Calculated properties

* rhombohedral Na2Cr3TaO8 (R-3m, no. 166): r²SCAN magnetic moment 0.64 μB/atom
* La2MnAlO6 (P4/mmm), at 5 GPa: GGA-PBEsol (remark: doubtful) magnetic moment 0.35 μB/atom
* rhombohedral CoF3 (R-3c, no. 167), under +5.4% shear between [11-20] and [0001]: LDA+U magnetic moment 1.00 μB/atom
* monoclinic KFeCr2O8 (C2/m, no. 12), (001) in-plane biaxial strain of -1%: GGA-PBE magnetic moment 0.42 μB/atom
* Ta3VSe8, nanosheet: HSE (remark: doubtful) magnetic moment 0.06 μB/atom
* Fe7CoNi6 (P4/mmm), -1.2% uniaxial strain along [001]: GGA-PBEsol magnetic moment 1.61 μB/atom
* orthorhombic AsVO4 (Cmcm, no. 63): LDA+U magnetic moment 0.33 μB/atom
* rhombohedral LaFeO3 (R-3c), -1.5% biaxial strain in the (0001) plane: GGA-PBE magnetic moment 0.00 μB/atom [lab value: unstrained LaFeO3 (orthorhombic perovskite, Pnma): saturation moment per atom 0.0088 μB (single crystal, in a saturating field, weak ferromagnetic moment of canted antiferromagnet, bulk)]
* monoclinic TlV2CrF11 (C2/m, no. 12): r²SCAN magnetic moment 0.13 μB/atom
* Ni2RuGe (Fm-3m): AM05 (remark: doubtful) magnetic moment 0.00 μB/atom
* orthorhombic Mn4Se3Te (Pmm2, no. 25), -3.6% [100] uniaxial strain: LDA magnetic moment 0.00 μB/atom
* MnFeNi6 (P4/mmm): WC magnetic moment 1.23 μB/atom
* hexagonal Co2RhNiP2 (P-62m, no. 189), external pressure of 10 GPa: vdW-DF-cx magnetic moment 0.00 μB/atom
* tetragonal CrPO5 (P4/n, no. 85): GGA-PBEsol magnetic moment 0.14 μB/atom
* MnS (R-3m): revTPSS magnetic moment 0.00 μB/atom
* rhombohedral Mg3Cu2O5 (R-3m, no. 166): GGA-PBEsol magnetic moment 0.20 μB/atom
* tetragonal LiMg6FeO8 (P4/mmm, no. 123): PBE+U magnetic moment 0.31 μB/atom
* cubic FePt (Pm-3m, no. 221), at the lattice parameters of FeCo: GGA-PBEsol magnetic moment 1.42 μB/atom [lab value: unstrained FePt (L1_0, P4/mmm): saturation moment per atom 1.7 μB (approximate value, magnetometry)]
* TaNbCo4 (P-3m1), -1% biaxial strain in the (0001) plane: GGA-PBE magnetic moment 0.23 μB/atom
* monoclinic RbKVF5 (C2/m, no. 12): r²SCAN magnetic moment 0.00 μB/atom
* monoclinic CrMnP2S6 (C2, no. 5), +1.5% (001) biaxial strain, out-of-plane dimension fixed: LDA magnetic moment 0.70 μB/atom
* Sr2ZrRuO6 (I4/m), +2% biaxial strain in the (001) plane, other dimensions held: GGA-PBEsol magnetic moment 0.20 μB/atom
* orthorhombic MnFe2 (Cmmm, no. 65): GGA-PBE magnetic moment 1.75 μB/atom
* tetragonal FeCoGa2 (P4/mmm, no. 123), -2.4% [110] uniaxial strain: GGA-PBE magnetic moment 0.10 μB/atom